r²SCAN run on WRe3C2 (P3m1), (10-10) surface finished: γ_surf = 3.55 J m-2
r²SCAN+rVV10 run on Fr2Te (Pnma), (010) surface finished: γ_surf = 0.29 J m-2
r²SCAN run on (210)-oriented Li6Ta3Cl13 surface (Fm-3m, #225) (remark: perhaps lowered by a distortion) finished: γ_surf = 0.11 J m-2
r²SCAN run on Ti2TcO6 (Pnnm), (110) surface finished: γ_surf = 1.24 J m-2